Calculated properties

1. hexagonal silicon carbide (SiC) (space group P6₃mc), one As atom in place of Si at a (4,4) stacking fault (quadruple Shockley type) on the (0001) plane, polytype: 4H, Zhdanov order: toward the Si face, charge: +1, reference: same defect at the bulk cubic site on the polar fault's lower-energy side: PBEsol on rescaled r2SCAN geometries (VASP) (remark: not checked against measurements; uncertain by about 0.01 eV from the potential step across the fault) site energy at 0.9 Å from the fault center toward the anion face (hexagonal stacking) 0.130 eV, segregation energy in a cubic-stacked layer 1.6 Å from the fault centre towards the cation face 0.122 eV, site energy at 3.5 Å from the fault center toward the anion face (cubic stacking) 0.089 eV